Simulation summary

DFT-LDA predicts that B19 WIr (+2.4% uniaxial strain along [001]) (remark: doubtful) has a mean Fermi velocity of 5.206 10⁵ m/s.
HSE06 hybrid DFT gives HgZn6Se7 [R3m] an elastic constant C13 of 36.28 GPa, an elastic constant C33 of 112.1 GPa, an elastic constant C44 of 23.31 GPa, a Poisson's ratio (Hill average) of 0.307, a longitudinal speed of sound in a polycrystal of 4.098 km/s and a transverse speed of sound in a polycrystal of 2.162 km/s.
PBEsol+DMFT predicts that MnFe$_7$ [I4/mmm] has a largest lasting moment of a d shell in the paramagnet of 1.839 μB and a largest instantaneous moment of a d shell of 2.631 μB.
DFT (PBEsol) predicts that CaPbP$_2$O$_8$ [C2/c] has a volume of 13.3 Å³ per atom.
r2SCAN meta-GGA predicts that AlGaWO6 [P-31c] has an energy of formation of -2.41 eV per atom.
LAK predicts that MgAl$_2$SnO$_6$ [P$\bar{3}$m1] (remark: doubtful: it includes the strain energy of another functional's geometry) has an energy of formation of -2.71 eV per atom.
PET-OMAD-S (machine-learned potential) gives Rh$_3$Ru$_5$ [I$\bar{4}$m2] (remark: without LO-TO splitting) a top optical phonon of 235 cm⁻¹.
r2SCAN meta-GGA predicts that LiFeS$_2$ [I$\bar{4}$2d] has a net moment of 0.00 μB per atom.
DFT-LDA predicts that MgSc2SiO6 [R-3] has a volume of 9.5 Å³ per atom.
DFT-LDA gives Ti2SnSe6 [P-31m] (at 1 GPa) a density of states within about 0.2 eV of the Fermi level of 0.383 states/eV per atom.
r2SCAN meta-GGA predicts that Ni$_6$Zn$_2$N [P4/mmm] has a lattice constant a of 3.695 Å, a lattice constant c of 7.025 Å, a density of 8.602 g/cm³ and a mean distance to the nearest neighbour of 2.131 Å.
r²SCAN0 predicts that SnGeSe$_2$ [P2$_1$/m] (remark: doubtful: it includes the strain energy of another functional's geometry) has an energy relative to the P21/c order of 9.843 meV/atom.